r2SCAN meta-GGA run on orthorhombic PdSi₆ (space group #63) finished: energy of formation = 0.06 eV per atom
G0W0 with spin-orbit coupling run on rhombohedral GeSb₂S₄ (space group #166) finished: computed band gap = 0.74 eV